- Y4ZnGa3 (Pmm2), neutral Zn-on-Y antisite (next to 6 Ga and 1 Zn), 32-atom cell: HSE06 density of states within about 0.4 eV of the Fermi level 0.611 states/eV per atom
- TiMo2Se2Te4 (P3m1), Br substituting for Te (site 2 of 4), 1 in 16: rVV10 net spin moment of the cell 1 μB, largest spin moment on one atom 0.197 μB
- AlPtHf (P-62m, hexagonal), (10-10) surface plane, 18.4 Å film: HSE06 density of states within about 0.2 eV of the Fermi level 0.351 states/eV per atom
- Sn2Ti3N5 (C2/m, monoclinic), (100) surface plane, 20.0 Å film: PBEsol work function 3.82 eV
- ZnAg2Y3Mg3 (P31m, trigonal): HSE06 density of states within about 0.4 eV of the Fermi level 0.600 states/eV per atom
- AuCa2Ge2 (C2/m, monoclinic), (010) surface plane, 4.4 Å film: optB88-vdW (remark: doubtful: it includes the strain energy of another functional's geometry) surface energy 1.05 J/m²
- NiAs-type SnIr, (100) surface plane, 10.0 Å film: HSE06 (remark: doubtful: it includes the strain energy of another functional's geometry) surface energy 1.63 J/m²
- MoW2S4Te2 (Cm, monoclinic): HSE06+D3 volume 20.1 Å³ per atom